Q: What does r2SCAN give for an O atom (bonded to 3 In and 1 Ga; 3.70 Å from the defect) at interstitial H (charge +1; as a hydroxyl; nearest metals Zn at 2.5 Å, In at 2.6 Å, Ga at 2.9 Å, Zn at 2.9 Å and Zn at 3.1 Å) in amorphous InGaZnO4 (cooled at 3 K/ps) (remark: such values missed their lab check; a learned potential made the glass; includes a lasting rearrangement of the glass; the sign means little, as η is near 1)?
A: The C_Q(¹⁷O) is -2.00 MHz and the EFG asymmetry parameter η is 0.92.